First-principles data

GaN in R-3m, no. 166, neutral interstitial nitrogen, 28-atom supercell by GGA-PBE → total magnetization of the cell 0.971 μB, largest on-site spin moment 0.324 μB
SnGeSi2O8 in Pm by GGA-PBE → volume per atom 9.6 Å³ per atom
NiO in Fm-3m, no. 225, (001) surface, t_film = 6.1 Å by GGA-PBEsol (remark: doubtful) → surface formation energy 0.68 J m-2
CuPt-ordered AlAs₂Ga, (11-20) surface, t_film = 6.1 Å by GGA-PBE → electron affinity (EA) 4.84 eV